Calculated properties

At the PBEsol level, neutral interstitial fluorine in barium monouranate in Pbcm (supercell of 24 atoms) shows a max. displacement of host atoms of 1.041 angstrom. At the PBEsol level, the neutral silver self-interstitial in AlZn2Ag4 in Cmmm (supercell of 28 atoms) (remark: doubtful: the cells may differ in a second way, such as a distortion that only some of them made, so their differences needn't come from the stated change) shows a max. displacement of host atoms of 2.250 angstrom. At the r2SCAN level, neutral interstitial hydrogen in Ti2HfGeO8 in Pm (supercell of 24 atoms) shows a max. displacement of host atoms of 0.442 angstrom. According to r2SCAN, neutral interstitial copper in Zn5CdMg2O8 in R3m (supercell of 48 atoms) has a max. displacement of host atoms of 0.438 angstrom. According to r2SCAN, a neutral C interstitial in HfZr3Al2C2 in P3m1 (32-atom cell) has a max. displacement of host atoms of 0.132 angstrom. At the HSE06 level, the neutral sulfur self-interstitial in SnPb2S2Te in P3m1 (supercell of 36 atoms) shows a max. displacement of host atoms of 1.069 angstrom. According to PBEsol, neutral interstitial hydrogen in ZrMnCu2S4 in Fmm2 (supercell of 32 atoms) has a max. displacement of host atoms of 0.373 angstrom. At the HSE06 level, the neutral oxygen self-interstitial in WMn3O6 in R-3 (supercell of 40 atoms) (remark: not the ground state) shows a max. displacement of host atoms of 0.623 angstrom. According to r2SCAN, a neutral Sn interstitial in Ag2CuSnS4 in I-4 (32-atom cell) has a max. displacement of host atoms of 1.245 angstrom. According to r2SCAN, a neutral oxygen monovacancy (2-fold site) in Cu2MnO5 in C2/m (supercell of 32 atoms) has a max. displacement of host atoms of 0.314 angstrom. At the rVV10 level, the neutral vanadium self-interstitial in V2Mo2Se7Te in Cm (supercell of 24 atoms) (remark: doubtful: the cells may differ in a second way, such as a distortion that only some of them made, so their differences needn't come from the stated change) shows a max. displacement of host atoms of 1.022 angstrom. According to r2SCAN, the neutral carbon self-interstitial in NbTi2CN2 in I4/mmm (supercell of 30 atoms) has a max. displacement of host atoms of 1.109 angstrom.